Q: What does r2SCAN+rVV10 give for a C atom (bonded to H and 2 C) of intact adsorbed hexafluoroacetylacetone (enol) on clean monoclinic ZrO2(-111) surface (adsorbed at an areal density of 0.75/nm²) (remark: at best metastable, as a reacted form is lower)?
A: The bond length C-H is 1.08 Å, the shortest bond length C-C is 1.35 Å, the longest bond length C-C is 1.50 Å and the height above the adsorbate-free surface's top heavy atom is 1.9 Å.

Task: estimate the r2SCAN+rVV10 result for the rearranged hydroxylated (OH-terminated) hexagonal La2O3(0001) surface at an adsorbed HCl coverage of 3.3 nm⁻² (1.20 nm² supercell) (remark: a rebuilt layer, which a real surface needn't reach; from a provisional projection).
Answer: mean ICOHP of the intact back bonds to O before the modification (surface La bonded to 2 Cl of the added atoms) -3.38 eV and mean ICOHP of the intact back bonds to O after the modification (surface La bonded to 2 Cl of the added atoms) -3.09 eV

Q: What does r2SCAN+rVV10 give for the etch step (*O)3SiF + HF(g) + NH3(g) → (*O)2SiF2 + *OH + NH3(g) (HF breaking the Si-O back bond, with NH3 as the proton's relay) on a-SiO2 surface, OH coverage 4.1 nm⁻² (initial Si site coordination: 1 F at 1.59 Å + 3 O at 1.60/1.63/1.63 Å, A_cell = 1.45 nm²) (remark: one patch of a glass that a learned potential made; one site of one small amorphous model; the reference surface relaxed to a lower form; the surface is metastable, as it has a lower form)?
A: The length of the new Si-F bond in the product is 1.58 Å and the length of the new O-H bond in the product is 0.96 Å.

Q: What does rev-vdW-DF2//r2SCAN+rVV10 give for the reaction N-H* + Ru(EtCp)(dmpd) → N-Ru(dmpd)* + EtCpH (Ru(EtCp)(dmpd) = (2,4-dimethylpentadienyl)(ethylcyclopentadienyl)ruthenium) on AlN(0001) with three NH2 and one NH3 per four surface Al atoms (surface cell area 1.00 nm²) (remark: r2SCAN+rVV10 missed its lab check on barriers; crowded by its periodic images; the polar slab has an unscreened field)?
A: The activation barrier (from the adsorbed state) is 3.21 eV and the transition-state energy (relative to the separated reactants) is 2.51 eV.

Task: estimate the PBEsol (partly with r2SCAN force constants) + T-matrix and Boltzmann transport result for interstitial Ti in 3C-SiC in F-43m (charge +4, no free-carrier scattering, 1e20 defects/cm³) (remark: the same calculation in r2SCAN missed its lab check on dopants that give free carriers; the defect's scattering is probably a little low; from a small supercell, whose images affect the defect strongly).
Answer: mean phonon-defect scattering rate (2 THz) 0.39 ns⁻¹, mean phonon-defect scattering rate (3 THz) 2.4 ns⁻¹, mean phonon-defect scattering rate (4 THz) 9.5 ns⁻¹, mean phonon-defect scattering rate (6 THz) 81 ns⁻¹, mean phonon-defect scattering rate (8 THz) 240 ns⁻¹ and mean phonon-defect scattering rate (12 THz) 220 ns⁻¹

Q: What does DFT (r2SCAN) give for an O atom (bonded to 1 In and 3 Zn; 3.46 Å from the defect) at interstitial H (charge +1; as a hydroxyl; nearest metals Zn at 2.5 Å, Zn at 2.5 Å, Zn at 2.6 Å, Zn at 2.7 Å and Zn at 2.8 Å) in a-In-Zn-O (cation ratio In:Zn = 1:5) (remark: not checked against measurements; a learned potential made the glass; includes a lasting rearrangement of the glass; without the cell's charged background, about 0.2 eV higher per unit of positive charge; with the core hole its sign may differ)?
A: The initial-state O 1s binding-energy shift (relative to its element's mean in the defect-free film) is 0.41 eV and the initial-state O 1s binding-energy shift (relative to the same atom without the defect) is 0.17 eV.

Q: What does RPBE ΔSCF on r2SCAN+rVV10 geometries give for a Ga atom (bonded to 3 C, and to 3 Ru of the surface) of intact adsorbed GaMe3 on adsorbate-free Ru (0001) facet (adsorbed at an areal density of 0.99/nm²) (remark: not checked against measurements; at best metastable, as a reacted form is lower)?
A: The core-level Ga 2p3/2 binding-energy shift (relative to Ga bonded to 3 C in gaseous GaMe3, after adding the adsorbate-free surface's work function) is -1.99 eV.

Q: What does DFT (r2SCAN) give for an O atom (bonded to 2 In and 1 Ga; to 2 In, 1 Ga and 1 Zn without the defect; 3.29 Å from the defect) at an O vacancy (charge 0; the missing O was bonded to 1 In, 1 Ga and 1 Zn; nearest metals Zn at 1.3 Å, Ga at 2.0 Å, In at 2.4 Å, Ga at 3.2 Å and Ga at 3.5 Å) in a-InGaZnO4 (cooling rate 270 K/ps) (remark: not checked against measurements; a learned potential made the glass; with the core hole its sign may differ)?
A: The initial-state O 1s binding-energy shift (relative to its element's mean in the defect-free film) is -0.22 eV and the initial-state O 1s binding-energy shift (relative to the same atom without the defect) is 0.14 eV.

Task: estimate the ωB97M-V/SMD//B3LYP-D4 result for the intermediate in the aqueous oxidation of the Ga-As bond of Ga(OH)2(H2O)-AsH2 (a cluster model of GaAs) by H2O2 (no further explicit waters, etchant at 1 mol/L, multistep oxidation; at this point: with the bond whole and a new group other than water on the metal).
Answer: Ga-As Wiberg bond order (bond to the leaving group) 0.98, intrinsic atomic orbital charge on the central Ga 1.05 e and intrinsic atomic orbital charge on the leaving As -0.11 e

Q: What does harmonic transition-state theory on RPBE//rev-vdW-DF2 give for the reaction Si2* → 2 Si* on Al-terminated θ-CuAl2(001) (remark: an earlier saddle may be higher; no saddle was found on the path)?
A: The log10 of the forward rate constant in s⁻¹ (200 °C) is 11.3, the log10 of the forward rate constant in s⁻¹ (300 °C) is 11.7, the log10 of the forward rate constant in s⁻¹ (400 °C) is 12.0 and the log10 of the backward rate constant in s⁻¹ (300 °C, per site at unit coverages) is 6.3.

Task: estimate the HSE06+D3(BJ)//r2SCAN+rVV10 result for a 6-atom Ti cluster on Si(111), with one CH3 on each top Si atom (lowest form found, unreacted with the surface) (remark: the same calculation in r2SCAN+rVV10 missed its lab check; an atom lies within the surface; may include a change of the surface itself; includes the cost of raising sunken adatoms to the surface; rests on an intact structure that is metastable against reacting with the surface; the program warned about an electronic state).
Answer: binding energy per atom against isolated adatoms (positive if bound) -0.04 eV

Task: estimate the CCSD(T)//ωB97X-D3(BJ) result for the gas-phase ion-pair formation e⁻ + LuH3 → LuH2⁺ + H⁻ + e⁻ (remark: not checked against measurements).
Answer: thermochemical threshold energy at 0 K 8.75 eV

Q: What does ωB97X-D3(BJ) give for the transition state for gas-phase ligand exchange between SiF4 and AlH(CH3)2 to give SiHF3 and Al(CH3)2F (singlet PES, step 1/2)?
A: The Si-F distance (bond that the reaction breaks) is 1.61 Å, the Si-F Mayer bond order (bond that the reaction breaks) is 0.99, the Al-H distance (bond that the reaction breaks) is 1.61 Å, the Al-H Mayer bond order (bond that the reaction breaks) is 0.83, the Si-H distance (bond that the reaction forms) is 2.46 Å and the Si-H Mayer bond order (bond that the reaction forms) is 0.12.

Q: What does HSE06-D3(BJ)//r2SCAN+rVV10 give for the reaction [C6H5S]* + Mo(CO)6 → [C6H5S]Mo(CO)5* + CO at a full inhibitor layer of benzenethiol (bound by PhSH + NH2* → C6H5S* + NH3; 3.4 per nm²), less one molecule per cell, on amorphous Si3N4 with 4.3 NH2 and 4.3 NH per nm² (1.16 nm² cell) (remark: not checked against measurements; its edge-sharing tetrahedra may be unusually reactive; one patch of a glass that a learned potential made; the slab has a lower form)?
A: The reaction energy (from the separated reactants to the adsorbed products) is 1.27 eV and the reaction energy (from the separated reactants to the separated products) is 1.28 eV.

Q: What does PBE0-D3(BJ)//ωB97X-D3(BJ) give for gaseous Si(NEt2)⁻ (triplet, anion of: (diethylamido)silicon) (remark: the singlet is spin-contaminated, so the true gap may differ much; a ground state's spin is unsure; more diffuse functions might bind the anion more)?
A: The electronic energy of the singlet relative to the triplet is 0.08 eV.

Q: What does DFT (r2SCAN) give for C on O's site in HfSiO4 in I41/amd (remark: the spin is unsure)?
A: The unpaired electrons (charge +6) is 0.0, the unpaired electrons (charge +4) is 0.0, the unpaired electrons (charge 0) is 2, the unpaired electrons (charge -1) is 1, the unpaired electrons (charge -2) is 0.0 and the local moment on the C atom (charge 0, in its PAW sphere) is 0.78 μB.